tetragonal tantalum ruthenium boride (Ta3Ru5B2) (space group P4/mbm) (r2SCAN lattice parameters and atomic positions) was studied in r²SCAN + Boltzmann transport with a constant relaxation time (remark: this method missed its lab check on Hall coefficients for a constant mean free path; so anisotropic that a polycrystal's value can lie far from the mean), where its low-field ordinary Hall constant at 295 K for a field applied along the a direction (positive if hole-like) equals -8.53 ×10⁻¹⁰ m³/C, its low-field ordinary R_H (295 K, H ∥ c) equals 25.8 ×10⁻¹⁰ m³/C and its direction-averaged ordinary low-field Hall coefficient R_H at 295 K (negative for electrons) equals 2.92 ×10⁻¹⁰ m³/C.

The reaction GeH2(g) + Cl* → GeH2Cl* (insertion in a surface bond) at a surface Si atom on Cl-covered Si(001)-2×1 (2.36 nm² cell) was studied in transition-state theory on ωB97M-V//r²SCAN+rVV10 with a CCSD(T) cluster correction (remark: not checked against measurements), where its lg(r/s⁻¹) per free surface site, gas → TS, 1 Torr, 400 °C equals 2.3, its lg(r/s⁻¹) per free surface site, gas → TS, 1 Torr, 600 °C equals 2.2, its lg(r/s⁻¹) per free surface site, gas → TS, 1 Torr, 800 °C equals 2.1, its lg(r/s⁻¹) per free surface site, gas → TS, 1 Torr, 1000 °C equals 2.1, its log10 of the rate constant in s⁻¹ from the adsorbed state at 400 °C equals 11.3 and its log10 of the rate constant in s⁻¹ from the adsorbed state at 600 °C equals 11.6.